DFT results

Formula  Symmetry  Method  Surface energy of the lowest termination of the easiest face [J/m²]  Work function of the lowest termination of the easiest face [eV]
Hf3N4H2  R-3m  r2SCAN  0.10  1.91
N2OSc3  Immm  r2SCAN  1.39  1.50